First-principles data

compound & symmetry & system & theory & theoretical energy band gap [eV] & expt. \\
\hline
Li$_2$TaVS$_4$ & Amm2 & - & PBEsol+DMFT & 0.00 & - \\
ZrPt$_7$Si$_2$ & I4/mmm & (100) facet, 6.0 Å film & HSE06 & 0.00 & - \\
antiperovskite Sr$_3$GeO & Pnma & - & GLLB-SC & 1.16 & - \\
Ca$_2$ZrSnN$_4$ & P2/m & - & r2SCAN & 1.46 & - \\
ScPb$_2$BiO$_6$ & P2$_1$/c & (010) facet, 11.7 Å film & HISS+SOC & 2.97 & - \\
ordered In$_{0.5}$Al$_{1.5}$NAs & P3m1 & (11$\bar{2}$0) facet, 3.6 Å film & HSE12s & 2.81 & - \\
Ni$_4$Zn$_3$Ge & I4/mmm & (100) facet, 3.8 Å film & PBEsol & 0.00 & - \\
SrAg$_3$Ga$_2$ & C2/m & - & HSE06 & 0.00 & - \\
LaScNi$_2$Sn$_2$ & P$\bar{3}$m1 & - & HSE03 & 0.00 & - \\
SrLa$_2$Sn$_2$ & P4/mbm & - & r²SCAN+SOC & 0.00 & - \\
KInSbH & R3m & - & PBEsol0 & 2.02 & - \\
V$_2$NiCu & P4/mmm & - & HSE06 & 0.00 & - \\
Y$_3$RhGa$_3$Si$_2$ & P$\bar{6}$2m & (10$\bar{1}$0) facet, 5.9 Å film & r2SCAN & 0.00 & - \\
MgY$_2$F$_8$ & C2/m & (001) facet, 12.9 Å film & mBEEF & 7.15 & - \\
AlB2-type yttrium diboride & - & - & HSEsol & 0.00 & band gap 0 eV (metallic, no gap) \\
ordered Pb$_3$SnTe$_{2.5}$S$_{1.5}$ & Cm & - & BEEF-vdW & 0.38 & - \\